Formula  Space group  Case  Method  Remark  Result
(101) surface of α-cristobalite SiO₂ with 4.9 NH₂ groups per nm²  -  band of the rock of NH2 bonded to Si (2 modes per cell) at the reacting site after the step N-H* + Hf(NEtMe)4 → N-Hf(NEtMe)3* + HNEtMe, 1.6 nm² cell  r²SCAN+rVV10  such values missed their lab check in r2SCAN+rVV10; one of several forms of this termination; the product may have lower forms  harmonic wavenumber (intensity-weighted mean) 895 cm-1; harmonic wavenumber with D in place of H 741 cm-1
monoclinic ZrO₂  P2₁/c  (Mg_Zr + Hᵢ) complex, charge -1, C1 symmetry, local vibrational mode: the highest of 2, mainly a stretch of O-H  r²SCAN  rough, as the stretch pulls hard on its neighbours  harmonic wavenumber 3249 cm-1; harmonic wavenumber (D in place of the defect's H) 2368 cm-1; harmonic wavenumber (¹⁸O in place of ¹⁶O at an O 0.99 Å from the defect's H) 3238 cm-1
diamond cubic Si  Fd3̄m  (Fᵢ + Oᵢ) complex, charge -1, Cs symmetry, local vibrational mode: the highest of 2, an asymmetric Si-O-Si stretch  PBEsol at r²SCAN's lattice  -  harmonic wavenumber (64-site cell, one k-point) 955 cm-1
Ge(100)-(2×1):H with one H bonded to each Ge of every dimer  -  band of the antisymmetric N-C stretch of CH3 bonded to N (mixed with the skeletal bend at Hf bonded to Ge and three N; rock of CH3 bonded to N; 3 modes per cell) at the reacting site after the step Ge-H* + Hf(NMe2)4 → Ge-Hf(NMe2)3* + HNMe2, 1.3 nm² cell  GGA-PBEsol  the product may have lower forms  harmonic wavenumber (intensity-weighted mean) 1181 cm-1
zinc-blende GaAs  F4̄3m  (Be_Ga + Hᵢ) complex, charge 0, C3v symmetry, local vibrational mode: the highest of 4, mainly a stretch of As-H  r²SCAN  rough, as the stretch pulls hard on its neighbours  harmonic wavenumber 2101 cm-1; harmonic wavenumber (64-site cell, one k-point) 2086 cm-1; harmonic wavenumber (D in place of the defect's H) 1494 cm-1
β-Si₃N₄  -  C_Si center, charge -2, C1 symmetry, local vibrational mode: the highest of 2 found about its light atoms, mainly a stretch of N-C, in a phonon gap  r²SCAN  its lab check passed, but had no case like this; the defect has a further local mode, which wasn't calculated  harmonic wavenumber 821 cm-1; harmonic wavenumber (¹³C in place of ¹²C at the defect's C) 817 cm-1; harmonic wavenumber (¹⁵N in place of ¹⁴N at an N 1.53 Å from the defect's C) 813 cm-1
alpha-Al2O3  R-3c  interstitial H next to interstitial O, charge -1, C1 symmetry, local vibrational mode: the highest of 5, mainly a stretch of O-H  r²SCAN  rough, as the stretch pulls hard on its neighbours  harmonic wavenumber 3038 cm-1; harmonic wavenumber (80-site cell, one k-point) 2961 cm-1; harmonic wavenumber (D in place of the defect's H) 2213 cm-1; harmonic wavenumber (¹⁸O in place of ¹⁶O at an O 0.99 Å from the defect's H) 3029 cm-1
beta-Ga₂O₃  -  (C_O + C_O) complex, charge +2, at a 3-fold site of O, C1 symmetry, local vibrational mode: the only one, mainly a stretch of C-C  r²SCAN  its lab check passed, but had no case like this  harmonic wavenumber 1921 cm-1; harmonic wavenumber (¹³C in place of ¹²C at both of the defect's C) 1846 cm-1
gaseous MoF3  -  name: molybdenum trifluoride  ωB97X-D3(BJ)  -  harmonic wavenumber (mode 1 of 6 in ascending order) 146 cm-1; harmonic wavenumber (mode 2 of 6 in ascending order) 164 cm-1; harmonic wavenumber (mode 3 of 6 in ascending order) 168 cm-1; harmonic wavenumber (mode 4 of 6 in ascending order) 675 cm-1; harmonic wavenumber (mode 5 of 6 in ascending order) 697 cm-1; harmonic wavenumber (mode 6 of 6 in ascending order) 698 cm-1
otherwise H-terminated 4H-SiC(112̄0)  -  band of the antisymmetric deformation of SiH3 bonded to C (the higher in wavenumber of 2 such; one mode per cell) at the reacting site after the step SiH4(g) → SiH3* + H* (at two bonded surface atoms (bare Si and bare C)), 1.1 nm² cell  GGA-PBEsol  the product may have lower forms  harmonic wavenumber 928 cm-1
cassiterite (SnO₂)  -  (V_O + Hᵢ) complex, charge +1, C2v symmetry, local vibrational mode: the 2nd highest of 3  PBEsol at r²SCAN's lattice  the H fills the vacancy  harmonic wavenumber 848 cm-1
clean Si0.25Ge0.75(001)-2×1  -  band of the Si-Si stretch of SiH bonded to two Cl and Si (mixed with the motion of the slab's own bonds; symmetric Si-Cl stretch of Cl bonded to Si; one mode per cell) at the reacting site after the step SiH2Cl2(g) → SiHCl2* + H* (at the two atoms of one dimer (bare Si and bare Si)), 2.5 nm² cell  rev-vdW-DF2  the product may have lower forms  harmonic wavenumber 430 cm-1
wurtzite GaN  P63mc  B on Ga's site next to a vacancy of Ga, charge -3, C1 symmetry, local vibrational mode: the 2nd highest of 6 found about its light atoms, in a phonon gap  RPBE at r²SCAN's lattice  its lab check passed, but had no case like this; the defect has a further local mode, which wasn't calculated; further local modes may be missing  harmonic wavenumber 489 cm-1
bare monoclinic HfO2(-111)  -  band of the Mo-O stretch of O bonded to two Hf and Mo (one mode per cell) at the reacting site after the step MoO2Cl2 → MoO2Cl* + Cl*, 1.3 nm² cell  GGA-PBEsol  such values missed their lab check in r2SCAN+rVV10; the product may have lower forms  harmonic wavenumber 704 cm-1
bare Cu(111)  -  band of the C-H stretch of CH bonded to two C and Cu (one mode per cell) at the reacting site after the step aniline → NHPh* + H* (aniline dissociates at a bond to H), 0.9 nm² cell  r²SCAN+rVV10  such values missed their lab check in r2SCAN+rVV10; the product may have lower forms  harmonic wavenumber 3098 cm-1; anharmonic wavenumber (Morse estimate) 2963 cm-1; harmonic wavenumber with D in place of H 2286 cm-1